cubic diamond (carbon), interstitial nitrogen (N<sub>i</sub>), charge 0, spin 1/2, about C2v symmetry, nucleus: C with 4 C at 1.50 to 1.55 Å, 2.22 Å from the atom with the most spin, mean of 4 alike by HSE06 hybrid DFT -> principal ¹³C hyperfine value (smallest in size) 33.8 MHz, principal ¹³C hyperfine value (middle in size) 34.4 MHz, principal ¹³C hyperfine value (largest in size) 45.3 MHz, core-polarization part of the isotropic ¹³C hyperfine coupling -2.69 MHz
4H-silicon carbide, aluminum–oxygen defect pair (Al<sub>Si</sub>–O<sub>i</sub>), 4H polytype, charge 0, spin 1/2, on the quasi-cubic site of Si, about Cs symmetry, nucleus: C with 3 Si at 1.86 to 1.88 Å and 1 Al at 1.97 Å, 3.07 Å from the atom with the most spin by HSE06 hybrid DFT -> principal ¹³C hyperfine value (smallest in size) 25.5 MHz, principal ¹³C hyperfine value (middle in size) 25.7 MHz, principal ¹³C hyperfine value (largest in size) 41.4 MHz, core-polarization part of the isotropic ¹³C hyperfine coupling -5.11 MHz
Si2N2O (Cmc21), C on N's site, charge 0, spin 1/2, about C1 symmetry, nucleus: C with 3 Si at 1.80 to 1.81 Å, part of the defect and with the most spin by HSE06 hybrid DFT -> principal ¹³C hyperfine value (smallest in size) -8.95 MHz, principal ¹³C hyperfine value (middle in size) -9.04 MHz, principal ¹³C hyperfine value (largest in size) 192 MHz, core-polarization part of the isotropic ¹³C hyperfine coupling -75.8 MHz